Simulation summary

| compound | symmetry | case | theory | remark | result |
|---|---|---|---|---|---|
| L11 NiCu | - | (11-20) facet, 3.7 Å film | GGA-PBEsol | - | average nearest-neighbor distance 2.368 Å; slab thickness d between the centres of the outermost atoms 2.425 Å; min. internuclear distance 2.252 Å |
| Ti2PdZn | P4/mmm | (110) surface, 4.5 Å film | GGA-PBEsol | - | average nearest-neighbor distance 2.643 Å; slab thickness d between the centres of the outermost atoms 3.013 Å; min. internuclear distance 2.609 Å |
| AlCu | C2/m | (100) surface, 8.6 Å film | GGA-PBE | - | average nearest-neighbor distance 2.588 Å; slab thickness d between the centres of the outermost atoms 6.541 Å; min. internuclear distance 2.571 Å |
| W$_2$ZrMoSe$_8$ | - | nanosheet | GGA-PBEsol | - | average nearest-neighbor distance 2.539 Å; distance between the outermost atomic planes 3.417 Å; a 6.727 Å; b-axis lattice constant 11.69 Å; mean Mo–neighbor distance (6 nearest neighbors) 2.544 Å; mean Zr–neighbor distance (6 nearest neighbors) 2.626 Å |
| Ga2TeSe | P3m1 | sheet, 2 layers | PBE+D3(BJ) | - | average nearest-neighbor distance 2.514 Å; distance between the outermost atomic planes 12.86 Å; mean interlayer spacing ⟨d⟩ 7.844 Å |
| MoSSe | P6$_3$mc | nanosheet, 2 layers | PBE+D3(BJ) | - | average nearest-neighbor distance 2.446 Å; distance between the outermost atomic planes 9.462 Å; mean interlayer spacing ⟨d⟩ 6.217 Å |
| SiO$_2$ | Cc | (010) facet, 4.4 Å film | GGA-PBE | - | average nearest-neighbor distance 1.638 Å; slab thickness d between the centres of the outermost atoms 2.278 Å; min. internuclear distance 1.618 Å |
| CrSi | P213 | (001) surface, 6.8 Å film | GGA-PBEsol | doubtful | average nearest-neighbor distance 2.307 Å; slab thickness d between the centres of the outermost atoms 5.411 Å; min. internuclear distance 2.197 Å |
| Sc2Ni2Sn | P4/mbm | (100) surface, 3.6 Å film | GGA-PBE | - | average nearest-neighbor distance 2.520 Å; slab thickness d between the centres of the outermost atoms 2.180 Å; min. internuclear distance 2.493 Å |
| Si-II | - | (001) facet, 12.4 Å film | GGA-PBEsol | - | average nearest-neighbor distance 2.444 Å; slab thickness d between the centres of the outermost atoms 11.82 Å; min. internuclear distance 2.402 Å |
| D03 TaW$_3$ | - | (110) facet, 6.7 Å film | GGA-PBEsol | - | average nearest-neighbor distance 2.700 Å; slab thickness d between the centres of the outermost atoms 4.546 Å; min. internuclear distance 2.680 Å |
| Mg$_2$CdO$_3$ | Immm | (010) facet, 9.0 Å film | GGA-PBE | - | average nearest-neighbor distance 2.159 Å; slab thickness d between the centres of the outermost atoms 7.003 Å; min. internuclear distance 2.099 Å |
| InN | - | (110) surface slab, about 8 Å thick, with Sc for the outermost In | GGA-PBEsol | - | average nearest-neighbor distance 2.184 Å; distance between the outermost atomic planes 6.448 Å; separation between a replacement atom and the closest atom in the rest of the thin film 2.102 Å |
| TiPt$_3$ | - | (111) surface slab, about 9 Å thick, with In for the outermost Pt | GGA-PBEsol | - | average nearest-neighbor distance 2.682 Å; distance between the outermost atomic planes 7.706 Å; separation between a replacement atom and the closest atom in the rest of the thin film 2.828 Å |
| ZrO2 | - | (101) film, about 15 Å thick, with Se for the outermost O | GGA-PBEsol | - | average nearest-neighbor distance 2.183 Å; distance between the outermost atomic planes 15.03 Å; separation between a replacement atom and the closest atom in the rest of the thin film 2.649 Å |
| AuCuSn2 | Pnnm | (001) surface, 6.5 Å film | GGA-PBE | - | average nearest-neighbor distance 2.710 Å; slab thickness d between the centres of the outermost atoms 4.457 Å; min. internuclear distance 2.661 Å |
| MoPI | P6$_3$mc | nanosheet, 4 layers | PBE+D3(BJ) | - | average nearest-neighbor distance 2.551 Å; distance between the outermost atomic planes 22.12 Å; mean interlayer spacing ⟨d⟩ 6.205 Å |
| MgHg$_2$Te$_3$ | I-4m2 | (100) facet, 4.6 Å film | r²SCAN | - | average nearest-neighbor distance 2.754 Å; slab thickness d between the centres of the outermost atoms 3.045 Å; min. internuclear distance 2.734 Å |
| HfSn$_3$Se$_8$ | P2/m | nanosheet, 1 layer | PBE+D3(BJ) | - | average nearest-neighbor distance 2.707 Å; distance between the outermost atomic planes 3.244 Å; a 3.793 Å; b-axis lattice constant 13.25 Å |
| Si2CGe | Cm | (010) surface, 5.2 Å film | GGA-PBE | - | average nearest-neighbor distance 2.007 Å; slab thickness d between the centres of the outermost atoms 4.636 Å; min. internuclear distance 1.799 Å |
| HfZr$_2$TiSe$_8$ | P2/m | nanosheet, 1 layer | r²SCAN+D3(BJ) | - | average nearest-neighbor distance 2.628 Å; distance between the outermost atomic planes 3.190 Å; a 3.729 Å; b-axis lattice constant 12.90 Å |
| zinc-blende CdTe | F-43m | (110) surface, 11.5 Å film | GGA-PBEsol | - | average nearest-neighbor distance 2.767 Å; slab thickness d between the centres of the outermost atoms 9.576 Å; min. internuclear distance 2.746 Å |
| CdZn$_2$S$_2$Se | P3m1 | (11-20) facet, 3.9 Å film | r²SCAN | - | average nearest-neighbor distance 2.313 Å; slab thickness d between the centres of the outermost atoms 2.894 Å; min. internuclear distance 2.246 Å |
| B20 RhGe | - | (001) facet, 9.7 Å film | GGA-PBEsol | - | average nearest-neighbor distance 2.476 Å; slab thickness d between the centres of the outermost atoms 7.961 Å; min. internuclear distance 2.449 Å |
| ordered In$_{0.5}$Ga$_{0.5}$Te | P6$_3$mc | nanosheet, 2 layers | r²SCAN+D3(BJ) | - | average nearest-neighbor distance 2.683 Å; distance between the outermost atomic planes 14.03 Å; mean interlayer spacing ⟨d⟩ 8.767 Å |
| InAl2P3 | P3m1 | (11-20) surface, 7.9 Å film | GGA-PBEsol | - | average nearest-neighbor distance 2.368 Å; slab thickness d between the centres of the outermost atoms 6.766 Å; min. internuclear distance 2.319 Å |
| rock salt RbF | - | (001) facet, 8.6 Å film | r²SCAN | - | average nearest-neighbor distance 2.787 Å; slab thickness d between the centres of the outermost atoms 5.610 Å; min. internuclear distance 2.770 Å |
| YSc$_5$N$_6$ | C2/m | (100) facet, 4.8 Å film | DFT-LDA | - | average nearest-neighbor distance 2.066 Å; slab thickness d between the centres of the outermost atoms 3.197 Å; min. internuclear distance 1.998 Å |
| MoFeGa | I4mm | (100) facet, 5.7 Å film | GGA-PBEsol | doubtful | average nearest-neighbor distance 2.427 Å; slab thickness d between the centres of the outermost atoms 4.481 Å; min. internuclear distance 2.350 Å |
| BaPb | Cmcm | (100) facet, 5.3 Å film | GGA-PBEsol | - | average nearest-neighbor distance 3.228 Å; slab thickness d between the centres of the outermost atoms 3.474 Å; min. internuclear distance 3.036 Å |
| VCoSi | Pnma | (010) facet, 7.0 Å film | GGA-PBEsol | - | average nearest-neighbor distance 2.280 Å; slab thickness d between the centres of the outermost atoms 5.737 Å; min. internuclear distance 2.198 Å |
| Zr$_2$Ga | I4/mcm | (101) facet, 6.3 Å film | GGA-PBEsol | - | average nearest-neighbor distance 2.750 Å; slab thickness d between the centres of the outermost atoms 4.532 Å; min. internuclear distance 2.687 Å |